[DFT (PBEsol)] Co-Pd-Ni compound CoPd2Ni [R3m]: lattice constant a = 2.644 Å, lattice constant c = 50.49 Å, density = 10.77 g/cm³, mean distance to the nearest neighbour = 2.543 Å, shortest distance between two atoms = 2.410 Å
[hybrid DFT (HSE06)] Li4H4Zn4C4SeO15 [Cm]: lattice constant a = 11.00 Å, lattice constant b = 6.714 Å, lattice constant c = 11.07 Å
[DFT (r2SCAN)] stannite ZnCu2SiTe4, antimony replacing zinc, 1 of 4 replaced: lattice constant a = 6.090 Å, lattice constant c = 11.83 Å, mean distance from the doped site to its 4 nearest neighbours = 2.983 Å, change in volume per atom = 3.126 %
[DFT (r2SCAN)] D03 GaFe3, titanium replacing gallium, 1 of 8 replaced (remark: doubtful): lattice constant a = 5.807 Å, mean distance from the doped site to its 8 nearest neighbours = 2.496 Å, change in volume per atom = 0.641 %
[DFT (r2SCAN)] Mn3Rh2Se8 (manganese rhodium selenide) [C2/m] (remark: not the ground state): lattice constant a = 12.61 Å, lattice constant b = 7.281 Å, lattice constant c = 6.538 Å
[DFT (PBEsol)] FeAl2B2 (iron aluminum boride) [P4/mbm], cadmium replacing aluminum, 1 of 16 replaced: lattice constant a = 5.511 Å, lattice constant c = 3.166 Å, mean distance from the doped site to its 10 nearest neighbours = 2.471 Å, change in volume per atom = 1.771 %
[DFT (r2SCAN)] Pt5GaAs (platinum gallium arsenide) [P4/mmm]: lattice constant a = 3.951 Å, lattice constant c = 7.059 Å
[DFT (r2SCAN)] Sr-Pd-Cu-Sn compound Sr2PdCu3Sn4 [C222]: lattice constant a = 6.461 Å, lattice constant b = 6.492 Å, lattice constant c = 10.70 Å
[DFT (PBEsol)] Ta2AlC MAX phase [P63/mmc], Zn substituting for Al, 1 in 8: lattice constant a = 3.069 Å, lattice constant c = 13.86 Å, mean distance from the doped site to its 12 nearest neighbours = 2.953 Å, change in volume per atom = -0.113 %
[hybrid DFT (HSE06)] BeCd3Te4 (beryllium cadmium telluride) [I-42m]: lattice constant a = 6.331 Å, lattice constant c = 12.58 Å, density = 5.644 g/cm³, mean distance to the nearest neighbour = 2.605 Å, shortest distance between two atoms = 2.466 Å
[DFT (PBEsol)] Na6FeS4 (sodium iron sulfide) [P6_3mc], copper replacing iron, 1 of 4 replaced: lattice constant a = 8.842 Å, lattice constant c = 6.834 Å, mean distance from the doped site to its 4 nearest neighbours = 2.362 Å, change in volume per atom = -0.128 %
[DFT (r2SCAN)] Al2NP [Pmc2_1], oxygen replacing nitrogen, 1 of 16 replaced: lattice constant a = 3.494 Å, lattice constant b = 6.034 Å, lattice constant c = 5.611 Å, mean distance from the doped site to its 4 nearest neighbours = 2.030 Å, change in volume per atom = 0.283 %
[r²SCAN+D3(BJ)] LuSBr [Pmmn], iodine replacing sulfur, 1 of 8 replaced: lattice constant a = 3.922 Å, lattice constant b = 5.383 Å, lattice constant c = 7.945 Å, mean distance from the doped site to its 4 nearest neighbours = 3.024 Å, change in volume per atom = 0.963 %
[DFT (r2SCAN)] Y-Pd-Ag compound Y2Pd5Ag [I4/mmm], magnesium replacing silver, 1 of 4 replaced: lattice constant a = 5.943 Å, lattice constant c = 7.932 Å, mean distance from the doped site to its 12 nearest neighbours = 2.916 Å, change in volume per atom = 0.420 %
[DFT (r2SCAN)] Sr2CaPd3Sb4 (strontium calcium palladium antimonide) [P-4m2]: lattice constant a = 4.639 Å, lattice constant c = 11.91 Å
[DFT (r2SCAN)] CrCu3Se4 (chromium copper selenide) [P-43m], iron replacing chromium, 1 of 4 replaced: lattice constant a = 5.579 Å, mean distance from the doped site to its 4 nearest neighbours = 2.386 Å, change in volume per atom = -0.900 %
[DFT (r2SCAN)] MoCr2 [Fd-3m]: lattice constant a = 6.757 Å
[DFT (r2SCAN)] Zr-Co-Zn compound Zr3Co2Zn [P4/mmm]: lattice constant a = 3.226 Å, lattice constant c = 9.588 Å
[DFT (PBEsol)] Co-Ag-Cu compound Co2Ag3Cu3 [R-3m], nickel replacing copper (next to 6 Co and 6 Cu), Ni doping level: 8.33%: lattice constant a = 2.664 Å, lattice constant c = 51.70 Å, mean distance from the doped site to its 12 nearest neighbours = 2.553 Å, change in volume per atom = -0.296 %
[r²SCAN+rVV10] trigonal Ge2Bi2Te5, phosphorus replacing tellurium (next to 3 Bi and 3 Ge), 1 of 20 replaced: lattice constant a = 4.266 Å, mean distance from the doped site to its 6 nearest neighbours = 2.847 Å, change in volume per atom = -2.310 %
[DFT (r2SCAN)] Fr2NaRhF6 [Fm-3m], S substituting for F, 1 in 18: lattice constant a = 8.975 Å, mean distance from the doped site to its nearest neighbour = 2.195 Å, change in volume per atom = 3.807 %
[DFT (r2SCAN)] Ga3AlP2As2 [Cmm2], Te substituting for P, 1 in 8: lattice constant a = 7.995 Å, lattice constant b = 7.918 Å, lattice constant c = 5.583 Å, mean distance from the doped site to its 4 nearest neighbours = 2.692 Å, change in volume per atom = 2.654 %
[DFT (r2SCAN)] LaRh2GaGe (lanthanum rhodium gallium germanide) [I4mm], zinc replacing gallium, 1 of 5 replaced: lattice constant a = 4.253 Å, lattice constant c = 10.37 Å, mean distance from the doped site to its 5 nearest neighbours = 2.545 Å, change in volume per atom = -0.161 %
[DFT (r2SCAN)] Hf12ZrAl3 [P4/mmm]: lattice constant a = 4.364 Å, lattice constant c = 17.50 Å
[DFT (r2SCAN)] Ca3InNSb2 [Immm]: lattice constant a = 4.615 Å, lattice constant b = 4.727 Å, lattice constant c = 15.92 Å
[DFT (r2SCAN)] ZrCo3Si2 [P6/mmm]: lattice constant a = 4.964 Å, lattice constant c = 3.535 Å
[r²SCAN+rVV10] Mn2GeBr6 [C2/m], tellurium replacing bromine (next to 2 Ge and 1 Mn), 1 of 24 replaced: lattice constant a = 16.67 Å, lattice constant b = 3.899 Å, lattice constant c = 7.840 Å, mean distance from the doped site to its 3 nearest neighbours = 2.769 Å, change in volume per atom = 0.532 %
[DFT (r2SCAN)] Ca2PdCuP2 (calcium palladium copper phosphide) [Amm2]: lattice constant a = 8.189 Å, lattice constant b = 4.043 Å, lattice constant c = 6.974 Å, density = 4.489 g/cm³, mean distance to the nearest neighbour = 2.583 Å, mean distance from Cu to its 3 nearest neighbours = 2.329 Å
[r²SCAN+rVV10] ZrTiSe4 (zirconium titanium selenide) [P2/m]: lattice constant a = 6.112 Å, lattice constant b = 3.674 Å, lattice constant c = 6.367 Å, β of the conventional cell = 90.04 °
[DFT (r2SCAN)] Ti2Ni9Sb [P4/mmm], Si substituting for Sb, 1 in 4: lattice constant a = 3.597 Å, lattice constant c = 10.77 Å, mean distance from the doped site to its 12 nearest neighbours = 2.498 Å, change in volume per atom = -1.537 %
[DFT (r2SCAN)] Ga3Al5As8 (gallium aluminum arsenide) [Pmm2], mercury replacing gallium (site 1 of 2), 1 of 6 replaced: lattice constant a = 4.004 Å, lattice constant b = 8.079 Å, lattice constant c = 11.44 Å, mean distance from the doped site to its 4 nearest neighbours = 2.609 Å, change in volume per atom = 1.275 %
[DFT (r2SCAN)] MoKPO5Cl [P4/nmm], selenium replacing phosphorus, 1 of 4 replaced: lattice constant a = 6.466 Å, lattice constant c = 7.504 Å, mean distance from the doped site to its 4 nearest neighbours = 1.935 Å, change in volume per atom = 2.322 %